First-principles data

(110) Sc3Se2Si surface (space group C2/c), Sc termination above Se by DFT-r2SCAN → work function 2.66 eV
(001) Al2FeNi surface (space group P4/mmm), FeNi termination above 2 Al by DFT-r2SCAN → work function 4.30 eV
(100) MnNb6Rh surface (space group Pm-3), half a plane of Nb termination above Nb2Rh by DFT-r2SCAN → work function 4.05 eV
(110) C15 HfNi2 surface (space group Fd-3m), Ni termination above HfNi by DFT-r2SCAN → work function 4.21 eV